Computed values

chlorinated m-HfO$_2$($\bar{1}$11) with 9.2 Cl/nm², reaction Hf* + 4 Cl* + HI(g) → Hf vacancy + HfCl3I(g) + HCl(g) at a top Hf atom (originally bonded to 4 O and 3 Cl), surface area of 1.31 nm² per cell by rev-vdW-DF2//r²SCAN+rVV10 (remark: r2SCAN+rVV10 missed its lab check on which materials etch; includes the strain of a crowded layer; may include a rearrangement of the surface) => overall ΔE per removed atom 0.94 eV
reaction acac* → CH3C(CH)O* + CH3CO* on Si-terminated CoSi2(111), acac: acetylacetonate by harmonic transition-state theory on r²SCAN+rVV10//rev-vdW-DF2 (remark: the same calculation in rev-vdW-DF2 missed its lab check on barriers) => log10 of the rate constant of the forward reaction in s⁻¹ at 200 °C 5.4, log10 of the rate constant of the forward reaction in s⁻¹ at 300 °C 6.5, log10 of the rate constant of the forward reaction in s⁻¹ at 400 °C 7.2, 300 °C reverse rate constant per site at unit coverages, log10(k/s⁻¹) 1.1
Sn-doped, O-deficient polar orthorhombic Pca2_1 ZrO$_2$ with Sn on 3.12% of cation sites and uncompensated vacancies on 1.56% of O sites, zero pressure, one Zr$_{31}$SnO$_{63}$ SQS by r²SCAN+rVV10 (remark: not checked against measurements) => mean static dielectric constant at fixed strain 25.6, average ion-clamped dielectric constant ε$_∞$ 5.15, clamped static relative permittivity along a (long axis) 21.8, static dielectric tensor component ε$_{22}$ at constant strain 26.9, static dielectric constant along the polar c axis at fixed strain 28.0
Si dangling bond (backed by one Ge, one O and one Si) with added CH3 near the interface of HfO2/SiO2 on Si0.75Ge0.25(001) strained to Si, 0.6 Å inside Si$_{0.75}$Ge$_{0.25}$ from interface 1, the top Si$_{0.75}$Ge$_{0.25}$ (001) surface capped by SiO$_2$ by HISS (remark: one site in one model; the site was built around H, so may be tight; a lower structure may be missing; not checked against measurements) => E$_b$ (positive if bound) relative to an isolated CH$_3$ radical at fixed charge 0 2.76 eV, binding energy (positive if bound) relative to a free CH3 radical (Fermi level at the VBM of Si0.75Ge0.25) 2.42 eV, binding energy (positive if bound) relative to a free CH3 radical (Fermi level at mid-gap of Si0.75Ge0.25) 2.76 eV, binding energy (positive if bound) relative to a free CH3 radical (Fermi level at the CBM of Si0.75Ge0.25) 2.76 eV
S-substitutional P in freestanding ML 2H-WS$_2$ by r²SCAN+rVV10 (remark: depends on the cell's size; such values missed their lab check) => (+/0) thermodynamic transition level above the valence band edge -0.30 eV, (+/0) thermodynamic transition level below the conduction band edge 2.28 eV, ε(+1/0) vs. vacuum -6.25 eV
Pd$_3$Ca$_2$Ge [R$\bar{3}$m, rhombohedral], no grain boundaries, completely diffuse surface scattering, orientation average by PBEsol + a Boltzmann size-effect model (remark: not checked against measurements; its bulk resistivity comes from a calculation that missed its lab check) => film resistivity ρ at t = 5 nm, T = 295 K 35.1 μΩ cm, film resistivity ρ at t = 10 nm, T = 295 K 25.2 μΩ cm, film resistivity ρ at t = 20 nm, T = 295 K 19.7 μΩ cm, film resistivity ρ at t = 50 nm, T = 295 K 16.3 μΩ cm
Cu adatom on the Al/Cu-terminated (001) surface of C2/m CuAl, ideal surface cut, minimum-energy termination, setting with β = 125° by r2SCAN meta-GGA (remark: not checked against measurements) => Vineyard hopping prefactor ν across [0$\bar{1}$0] 2.9 THz, imaginary frequency of the transition state across [0$\bar{1}$0] (absolute value) 1.5 THz
reaction (MeCp)* + O* → cyclo[C(CH2)CHCHCHCH]* + OH* on Rh(211) by rev-vdW-DF2 (remark: not checked against measurements) => surface reaction energy ΔE, each adsorbate in its own cell -0.42 eV
gaseous Al(MeCp)(CH3)2, 10 Pa in 100 Pa N$_2$ by unimolecular rate theory on CCSD(T)//PBE0-D3(BJ) (remark: the same calculation in ωB97M-V missed its lab check on main-group rates) => log10 of an upper bound on the summed rates of all one-step unimolecular decomposition channels in s⁻¹ at 100 °C -13.0, log10 of an upper bound on the summed rates of all one-step unimolecular decomposition channels in s⁻¹ at 200 °C -7.5, log10 of an upper bound on the summed rates of all one-step unimolecular decomposition channels in s⁻¹ at 300 °C -3.9, log10 of an upper bound on the summed rates of all one-step unimolecular decomposition channels in s⁻¹ at 400 °C -1.3, temperature giving an upper bound of 0.01 s⁻¹ on the total first-order rate constant for one-step unimolecular decomposition 370 °C
short-circuited SrRuO$_3$/BaTiO$_3$/SrRuO$_3$ (001) capacitor with a tetragonal P4mm film and RuO$_2$-terminated electrodes, 17 cation planes thick, ending in BaO, cubic perovskite SrRuO3 strained to fit the film, abrupt single-domain model, at the interface that the polarization points toward by r²SCAN+rVV10 (remark: not checked against measurements) => interface distance d from the film's terminal cations to the electrode's first atomic layer 1.98 angstrom, buckling of the first electrode layer 0.03 angstrom, Q$_{Bader}$/A of the electrode's nearer half -1.78 e/nm², average Bader charge of the film's outermost O atoms -1.19 e, signed distance from the film's outermost cation plane to its outermost oxygen atom (outward positive) -0.10 angstrom
180° domain wall on the (010) plane of Pca2_1 Zr$_{0.911}$Si$_{0.089}$O$_2$, opposite tetragonal pattern on the two sides, polar layers in registry, local Pbca structure, one random alloy configuration, 168-site supercell by r²SCAN+rVV10 => unit-cell edge a of a single domain 5.202 angstrom, lattice constant b (of a single domain) 5.060 Å, c (single domain) 5.051 angstrom
a polycrystalline fcc Ag interconnect line with a 1 nm nonconducting liner, trench twice as deep as wide, 295 K, diffuse walls, grains as long as the conductor is wide by r²SCAN + a Boltzmann-Landauer line model (remark: not checked against measurements; some of the line model's inputs missed their lab checks; the comparison may favor copper; the grain boundaries' resistance may not be converged; the grain boundaries' resistance may depend on the cell) => resistance ratio to a Cu line with a 2 nm liner in a 10 nm wide trench 0.680, resistance ratio to a Cu line with a 2 nm liner in a 20 nm wide trench 0.929, resistance ratio to a Cu line with a 2 nm liner in a 50 nm wide trench 1.04